{"compound": "post-reaction complex for the gas-phase ligand metathesis IrCl3 + AlH3 → IrHCl2 + AlH2Cl", "system": "S = 1", "method": "ωB97X-D3(BJ)", "Ir-Cl bond length (bond that breaks during the reaction) [Å]": 4.01, "bond order (Mayer) of the Ir–Cl bond broken on going from reactants to products": 0.00, "Al-H bond length (bond that breaks during the reaction) [Å]": 3.67, "bond order (Mayer) of the Al–H bond broken on going from reactants to products": 0.00, "Ir-H bond distance (bond that forms during the reaction) [Å]": 1.57, "Mayer bond order for the iridium–hydrogen bond established in the course of the reaction": 0.94}
{"compound": "product complex in the Ir(SiH3)Cl2 + SiH3Cl silylation channel of the gas-phase IrCl3 + Si2H6 reaction", "system": "S = 1", "method": "ωB97X-D3(BJ)", "Ir-Cl bond length (bond that breaks during the reaction) [Å]": 2.82, "bond order (Mayer) of the Ir–Cl bond broken on going from reactants to products": 0.13, "length of the silicon–silicon bond that breaks during the reaction [Å]": 4.53, "bond order (Mayer) of the cleaving Si–Si bond": 0.00, "Ir-Si bond distance (bond that forms during the reaction) [Å]": 2.34, "Mayer bond order for the iridium–silicon bond established in the course of the reaction": 1.01}
{"compound": "gas-phase ligand exchange between IrCl3 and Al(CH3)3 to form Ir(CH3)Cl2 and Al(CH3)2Cl", "method": "ωB97X-D3(BJ)", "length of the reacting Ir–Cl bond in the first reactant [Å]": 2.18, "Ir-Cl Mayer BO (reacting bond, reactant 1)": 1.14, "Ir partial charge in the first reactant (Hirshfeld scheme) [e]": 0.28, "internuclear distance of the reacting Al–C bond in the second reactant [Å]": 1.96, "Mayer bond order of the reacting Al-C bond in the second reactant": 1.05, "Hirshfeld partial charge on the Al atom of the second reactant [e]": 0.59}
{"compound": "the reactant complex of the gas-phase protolysis IrCl(CO)3 + N2H4 → Ir(NH2NH)(CO)3 + HCl", "system": "singlet", "method": "ωB97X-D3(BJ)", "Ir-Cl bond length (bond that breaks during the reaction) [Å]": 2.38, "bond order (Mayer) of the Ir–Cl bond broken on going from reactants to products": 0.66, "H-N bond length (bond that breaks during the reaction) [Å]": 1.02, "bond order (Mayer) of the H–N bond broken on going from reactants to products": 0.98, "Ir-N bond distance (bond that forms during the reaction) [Å]": 2.38, "Mayer bond order for the iridium–nitrogen bond established in the course of the reaction": 0.21}
{"compound": "an intermediate of the gas-phase ligand exchange IrCl(CO)3 + BH3 → IrH(CO)3 + BH2Cl", "system": "singlet, with both the old and the new bonds", "method": "ωB97X-D3(BJ)", "Ir-Cl bond length (bond that breaks during the reaction) [Å]": 2.55, "bond order (Mayer) of the Ir–Cl bond broken on going from reactants to products": 0.25, "B-H bond length (bond that breaks during the reaction) [Å]": 1.43, "bond order (Mayer) of the B–H bond broken on going from reactants to products": 0.38, "Ir-H bond distance (bond that forms during the reaction) [Å]": 1.71, "Mayer bond order for the iridium–hydrogen bond established in the course of the reaction": 0.47}
{"compound": "gaseous IrClBr⁻", "system": "triplet, anion of: bromochloroiridium", "method": "ωB97X-D3(BJ)", "R_Ir–Cl [Å]": 2.273, "R_Ir–Br [Å]": 2.399, "angle between the Ir–Br and Ir–Cl bonds [°]": 180}
{"compound": "gaseous IrCl2Br2⁻", "system": "triplet, anion of: dibromodichloroiridium", "method": "ωB97X-D3(BJ)", "centre-to-ligand Ir–Cl distance [Å]": 2.273, "centre-to-ligand Ir–Br distance [Å]": 2.405, "∠Br–Ir–Br [°]": 180, "angle between the Ir–Br and Ir–Cl bonds [°]": 90, "∠Cl–Ir–Cl [°]": 180}